DFT results

r²SCAN+rVV10 predicts that monoclinic C6H4CuN2O10 (space group No. 15) has an elastic stiffness C11 of 67.3 GPa, an elastic stiffness C12 of 19.7 GPa, an elastic stiffness C13 of 19.2 GPa, an elastic stiffness C22 of 25.3 GPa, an elastic stiffness C23 of 22.4 GPa and an elastic stiffness C33 of 70.2 GPa.

r²SCAN predicts that Li3Zn2SbO6 (space group C2/m) has an elastic stiffness C46 of -26.7 GPa.

r²SCAN gives orthorhombic Mg2RhB6 (space group No. 55) an elastic stiffness C44 of 86.8 GPa, an elastic stiffness C55 of 111 GPa and an elastic stiffness C66 of 194 GPa.

r²SCAN+rVV10 predicts that trigonal Mg2ZrN2 (space group No. 164) has an elastic stiffness C11 of 313 GPa, an elastic stiffness C12 of 66.1 GPa, an elastic stiffness C13 of 31.0 GPa, an elastic stiffness C33 of 226 GPa, an elastic stiffness C44 of 23.5 GPa and an elastic stiffness C14 of -11.6 GPa.

r²SCAN gives triclinic LaAgW2O8 (silver lanthanum double tungstate) (space group No. 2) an elastic stiffness C11 of 167 GPa, an elastic stiffness C12 of 48.9 GPa, an elastic stiffness C13 of 97.5 GPa, an elastic stiffness C22 of 94.0 GPa, an elastic stiffness C23 of 56.3 GPa and an elastic stiffness C33 of 207 GPa.

r²SCAN predicts that orthorhombic HfAu3 (space group No. 59) has an elastic stiffness C11 of 268 GPa, an elastic stiffness C12 of 119 GPa, an elastic stiffness C13 of 114 GPa, an elastic stiffness C22 of 213 GPa, an elastic stiffness C23 of 150 GPa and an elastic stiffness C33 of 272 GPa.

r²SCAN gives monoclinic Hf3CS3 (space group No. 11) an elastic stiffness C11 of 182 GPa, an elastic stiffness C12 of 62.5 GPa, an elastic stiffness C13 of 31.5 GPa, an elastic stiffness C22 of 251 GPa, an elastic stiffness C23 of 30.3 GPa and an elastic stiffness C33 of 212 GPa.

r²SCAN+U gives orthorhombic CoUO4 (space group No. 74) an elastic stiffness C44 of 55.6 GPa, an elastic stiffness C55 of 18.1 GPa and an elastic stiffness C66 of 51.2 GPa.

r²SCAN+rVV10 predicts that orthorhombic C5H4BrNO (space group No. 33) has an elastic stiffness C44 of 6.2 GPa, an elastic stiffness C55 of 1.2 GPa and an elastic stiffness C66 of 4.9 GPa.

r²SCAN predicts that rhombohedral BaCa2MoO6 (space group No. 148) has an elastic stiffness C15 of -7.0 GPa.

r²SCAN gives tetragonal Sc4Mg3Rh (space group No. 123) an elastic stiffness C11 of 87.9 GPa, an elastic stiffness C12 of 54.5 GPa, an elastic stiffness C13 of 54.1 GPa, an elastic stiffness C33 of 54.3 GPa, an elastic stiffness C44 of 51.6 GPa and an elastic stiffness C66 of 30.8 GPa.

r²SCAN+rVV10 predicts that CH3N4NaO2 (space group P21/c) has an elastic stiffness C46 of 7.7 GPa.

r²SCAN predicts that Sr2BiAlO6 (space group P21/c) has an elastic stiffness C11 of 269 GPa, an elastic stiffness C12 of 82.6 GPa, an elastic stiffness C13 of 124 GPa, an elastic stiffness C22 of 271 GPa, an elastic stiffness C23 of 92.8 GPa and an elastic stiffness C33 of 237 GPa.

r²SCAN+rVV10 gives hexagonal ordered In0.25Ga0.75Se (space group No. 186) an elastic stiffness C11 of 93.2 GPa, an elastic stiffness C12 of 26.7 GPa, an elastic stiffness C13 of 10.5 GPa, an elastic stiffness C33 of 33.8 GPa and an elastic stiffness C44 of 9.2 GPa.

r²SCAN+rVV10 gives monoclinic Ba3Ga2Sb4 (space group No. 12) an elastic stiffness C46 of -1.8 GPa.

r²SCAN+rVV10 predicts that rhombohedral Po (polonium) (space group No. 166) has an elastic stiffness C11 of 64.3 GPa, an elastic stiffness C12 of 44.4 GPa, an elastic stiffness C13 of 51.5 GPa, an elastic stiffness C33 of 51.6 GPa, an elastic stiffness C44 of 23.0 GPa and an elastic stiffness C14 of 14.7 GPa.

r²SCAN predicts that monoclinic NaCu3F7 (space group No. 15) has an elastic stiffness C11 of 146 GPa, an elastic stiffness C12 of 55.6 GPa, an elastic stiffness C13 of 67.2 GPa, an elastic stiffness C22 of 95.4 GPa, an elastic stiffness C23 of 36.8 GPa and an elastic stiffness C33 of 118 GPa.

r²SCAN gives monoclinic Ca2Ru2Ga3 (space group No. 12) an elastic stiffness C11 of 95.6 GPa, an elastic stiffness C12 of 40.3 GPa, an elastic stiffness C13 of 43.0 GPa, an elastic stiffness C22 of 132 GPa, an elastic stiffness C23 of 104 GPa and an elastic stiffness C33 of 141 GPa.

r²SCAN+U predicts that monoclinic GeVO2 (space group No. 12) has an elastic stiffness C11 of 182 GPa, an elastic stiffness C12 of 70.6 GPa, an elastic stiffness C13 of 84.7 GPa, an elastic stiffness C22 of 254 GPa, an elastic stiffness C23 of 61.7 GPa and an elastic stiffness C33 of 362 GPa.

r²SCAN+U gives BaCrP2O7 (space group P-1) an elastic stiffness C45 of -5.2 GPa, an elastic stiffness C46 of 3.6 GPa and an elastic stiffness C56 of 5.6 GPa.

r²SCAN predicts that tetragonal RhCu4Au3 (space group No. 139) has an elastic stiffness C11 of 237 GPa, an elastic stiffness C12 of 119 GPa, an elastic stiffness C13 of 161 GPa, an elastic stiffness C33 of 178 GPa, an elastic stiffness C44 of 85.1 GPa and an elastic stiffness C66 of 50.7 GPa.

r²SCAN+rVV10 gives CuPt2F12 (space group P-1) an elastic stiffness C11 of 63.0 GPa, an elastic stiffness C12 of 24.3 GPa, an elastic stiffness C13 of 20.2 GPa, an elastic stiffness C22 of 80.8 GPa, an elastic stiffness C23 of 27.2 GPa and an elastic stiffness C33 of 56.9 GPa.

r²SCAN gives YCuSi (space group I41md) an elastic stiffness C11 of 161 GPa, an elastic stiffness C12 of 65.8 GPa, an elastic stiffness C13 of 72.5 GPa, an elastic stiffness C33 of 198 GPa, an elastic stiffness C44 of 61.9 GPa and an elastic stiffness C66 of 60.4 GPa.

r²SCAN predicts that tetragonal ZnRu2O6 (space group No. 136) has an elastic stiffness C11 of 239 GPa, an elastic stiffness C12 of 196 GPa, an elastic stiffness C13 of 161 GPa, an elastic stiffness C33 of 426 GPa, an elastic stiffness C44 of 90.2 GPa and an elastic stiffness C66 of 180 GPa.

r²SCAN gives cubic CuCo4GaS8 (space group No. 216) an elastic stiffness C11 of 192 GPa, an elastic stiffness C12 of 83.3 GPa and an elastic stiffness C44 of 74.3 GPa.

r²SCAN gives tetragonal Zr3Ni4Bi2Sb2 (space group No. 121) an elastic stiffness C11 of 208 GPa, an elastic stiffness C12 of 65.1 GPa, an elastic stiffness C13 of 61.6 GPa, an elastic stiffness C33 of 198 GPa, an elastic stiffness C44 of 56.1 GPa and an elastic stiffness C66 of 63.1 GPa.

r²SCAN gives cubic ZrCu2Ag (space group No. 225) an elastic stiffness C11 of 163 GPa, an elastic stiffness C12 of 124 GPa and an elastic stiffness C44 of 66.2 GPa.

r²SCAN predicts that cubic GdPd3 (space group No. 221) has an elastic stiffness C11 of 194 GPa, an elastic stiffness C12 of 106 GPa and an elastic stiffness C44 of 67.6 GPa.

r²SCAN+U predicts that triclinic Sr2Co(SeO3)3 (space group No. 2) has an elastic stiffness C24 of 7.7 GPa, an elastic stiffness C25 of -1.2 GPa, an elastic stiffness C26 of 2.6 GPa, an elastic stiffness C34 of 2.8 GPa, an elastic stiffness C35 of 2.9 GPa and an elastic stiffness C36 of -3.8 GPa.

r²SCAN predicts that orthorhombic HfFeB4 (space group No. 65) has an elastic stiffness C11 of 622 GPa, an elastic stiffness C12 of 112 GPa, an elastic stiffness C13 of 80.2 GPa, an elastic stiffness C22 of 589 GPa, an elastic stiffness C23 of 92.6 GPa and an elastic stiffness C33 of 387 GPa.

r²SCAN+rVV10 predicts that monoclinic In5Se6 (space group No. 12) has an elastic stiffness C46 of 6.1 GPa.

r²SCAN gives monoclinic ordered ScHf0.5Ti0.5N2 (space group No. 10) an elastic stiffness C46 of 6.5 GPa.